Simulation summary

At the r2SCAN+rVV10 level, Ca₅Ac₄C₂ (space group No. 71) shows an atomic volume of 38.9 Å3/atom.